Computed values

| compound | space group | system | theory | remark | result |
|---|---|---|---|---|---|
| a free-standing (011) film of 8 cation layers cut from polar orthorhombic (Pca21) HfO2 | - | polar axis c, with 1 × (3 O replaced by 2 N) on each face per 37 Å² cell | HSE06 on r2SCAN+rVV10 geometries | not checked against measurements; includes the effect of the field from its faces' net charge; rough, as the bare film leaves this phase | energy change from the bare film (per 3 O replaced by 2 N, taking up NH3 and giving off H2O, negative if favorable) 4.810 eV |
| F + Cd system (two neutral atoms in free space) | - | lowest electronic state found, unrestricted calculation | scalar-relativistic r2SCAN | - | net number of unpaired spins (1.8 Å apart) 1 |
| amorphous InGaZnO_x (In/Ga/Zn molar ratio 3/1/1) | - | O atom (bonded to 2 In, 1 Ga and 1 Zn; 3.39 Å from the defect) at an O vacancy (charge 0; the missing O was bonded to 3 In; nearest metals In at 1.9 Å, In at 1.9 Å, In at 2.0 Å, Ga at 3.5 Å and In at 3.8 Å) | LAK on r2SCAN geometries | such values missed their lab check; a learned potential made the glass | quadrupole coupling C_Q of ¹⁷O 2.70 MHz |
| a Ge dangling bond (backed by two Si and one Ge) near the interface of SiO2 on relaxed Si0.25Ge0.75(001) | - | 1.4 Å into the Si0.25Ge0.75 from interface 1, total charge +1, reaction: Ge-H + H in a bond of the channel → bare Ge + H2 | r2SCAN meta-GGA | one path at one site in one model; the reactants have a lower arrangement; the same calculation in HSE06 missed its lab check | energy of the initial state relative to the neutral dangling bond alone, H2 in the gas and a hole at the valence edge of Si0.25Ge0.75 0.49 eV |
| NH2/NH-terminated amorphous Si3N4 (4.3 NH2/nm², 4.3 NH/nm²) | - | reaction N-H* + WCl5 → N-WCl4* + HCl at a full inhibitor layer of acetic acid (bound by AcOH + NH2* → C2H3O2* + NH3; 4.3 per nm²), less one molecule per cell,, surface cell area 1.16 nm² | HSE06-D3(BJ)//r2SCAN+rVV10 | not checked against measurements; an unconfirmed saddle; its edge-sharing tetrahedra may be unusually reactive; one patch of a glass that a learned potential made; the slab has a lower form | transition-state energy (relative to the separated reactants) 0.04 eV; activation barrier (from the adsorbed state) 1.34 eV; shift of the transition-state energy by the inhibitor (inhibited less uninhibited surface, each at its best site) 1.81 eV |
| RuO4 adsorbed on Ru(0001), with a full layer of H in fcc hollows | - | coverage 0.99 per nm², intact | r2SCAN+rVV10 | not checked against measurements; at best metastable, as a reacted form is lower in r2SCAN+rVV10 | adsorption energy (negative if bound) -0.81 eV |
| Fe + Pt system (two neutral atoms in free space) | - | lowest state found, referenced to the free atoms | scalar-relativistic ωB97M-V | not checked against measurements | interaction energy (0.3 Å apart) 11051.6 eV; interaction energy (0.35 Å apart) 7303.8 eV; interaction energy (0.4 Å apart) 4943.9 eV; interaction energy (0.45 Å apart) 3462.9 eV; interaction energy (0.5 Å apart) 2493.1 eV; interaction energy (0.6 Å apart) 1343.6 eV |
| amorphous SiO2 surface with 4.1 OH groups per nm² | - | gain peak (mostly the C-H stretch of CH bonded to two C) in the infrared difference spectrum (after less before, reacting groups only, field normal to the surface, 20 cm-1 line width) of the step O-H* + SiPh(OMe)3 → O-SiPh(OMe)2* + MeOH, 1.5 nm² surface cell | r2SCAN+rVV10 | such values missed their lab check in r2SCAN+rVV10; one small patch, and a learned potential made the glass; the product may have lower forms | harmonic wavenumber 3166 cm-1 |
| an O vacancy near the interface of Al2O3 on Si(001) | - | 5.4 Å into the amorphous Al2O3 from interface 1, the upper (001) face of Si against Al2O3, at a site bonded to 4 Al | r2SCAN meta-GGA | one site in one model; shallow levels aren't counted; a lower structure may be missing | stable charge across the gap of Si 2 e |
| gas-phase dissociative ionization e⁻ + InH2Et → InHEt + H⁺ + 2 e⁻ | - | - | r2SCAN-D4//ωB97X-D3(BJ) | not checked against measurements | thermochemical threshold energy at 0 K 16.49 eV |
| single Br-for-W substitution in the uppermost atomic plane of W(110) | - | Br displaced from the lattice site after relaxation | rev-vdW-DF2 | - | height of Br above the clean surface's top atoms 1.65 Å; displacement of Br from the lattice site 2.06 Å; distance from Br to the nearest W 2.61 Å; Bader charge of Br -0.52 e; largest displacement of a host atom 0.09 Å |
| solid Ga(dmae)2Cl | - | molecular crystal, space group Pna21, 4 formula units per primitive cell, an ordered model of a disordered crystal | rev-vdW-DF2 | this method missed its lab check on differences between like compounds; melting and decomposition are ignored; this method overstates metal-organics' vapor pressures, on average over tenfold; this functional's sublimation energies depend on the pseudopotentials | log10 of the vapor pressure in Pa (25 °C) -2.4; log10 of the vapor pressure in Pa (75 °C) 0.2; log10 of the vapor pressure in Pa (125 °C) 2.1; log10 of the vapor pressure in Pa (175 °C) 3.6; sublimation temperature at a vapor pressure of 1 Torr 399 K |
| amorphous phase of InGaZnO4 (3 K/ps quench) | - | Zn atom (bonded to 5 O; 2.95 Å from the defect) at interstitial H (charge -1; as a hydroxyl; nearest metals Zn at 2.4 Å, Ga at 2.5 Å, In at 2.6 Å, In at 2.7 Å and Zn at 3.0 Å) | r2SCAN meta-GGA | such values missed their lab check; a learned potential made the glass; it may ionize in a larger cell; metals trap two of the electrons, and in HSE06 such forms are almost never as stable as charge +1; includes a lasting rearrangement of the glass | quadrupole coupling C_Q of ⁶⁷Zn -27.3 MHz; field-gradient asymmetry η 0.06 |
| otherwise H-terminated Si(001)-(2×1) with rebonded SB steps | - | reaction Si2H6(g) → Si2H5* + H* (dissociative adsorption) at the two atoms of the upper terrace's last dimer (bare Si and bare Si), 4.73 nm² supercell | HSE06-D3(BJ)//r2SCAN+rVV10 with a CCSD(T) cluster correction | not checked against measurements; a bare dimer is flat rather than buckled in some state | reaction energy (from the separated reactants to the product) -2.37 eV |
| single F-for-Ir substitution in the uppermost atomic plane of Ir(100) | - | F displaced from the lattice site after relaxation | r2SCAN+rVV10 on rescaled rev-vdW-DF2 geometries | the same calculation in rev-vdW-DF2 missed its lab check on pure metals; the real surface reconstructs, unlike this one | substitution energy (F taken from gaseous HF minus ½ H2, Ir returned to solid Ir) 0.56 eV; segregation energy (from the like site 3.8 Å deep, negative if this site is favored) -3.83 eV |
| Os | P6_3/mmc | freestanding [2-1-10]-oriented nanowire, 0.96 nm in diameter,, periodic cell containing 14 atoms | PBEsol on rescaled r2SCAN geometries | functionals differ widely on its moments | density of states at the Fermi level 1.17 states/(eV atom) |